| Formula | Symmetry | System | Functional | Remark | Result |
|---|---|---|---|---|---|
| Ga2ScAlP4 | I212121 | - | PET-MAD-S 1.6 (machine-learned potential) | - | E_mix (ref. GaAlP₂ and GaScP₂, both P4̄m2) 28.22 meV per atom |
| cubic Zr₄C₃N | Pm3̄m | - | AM05 | - | volume per atom 13 Å^3/atom |
| tetragonal SrHfO₃ | I4/mcm | - | DFT-PBEsol | doubtful | hole conductivity effective mass (directional harmonic mean) 2.318 mₑ |
| monoclinic ordered Sn₀.₅Si₂.₅C(010) | Cm | 5.4 Å film | DFT (r2SCAN) | - | vacuum work function 5.1 eV |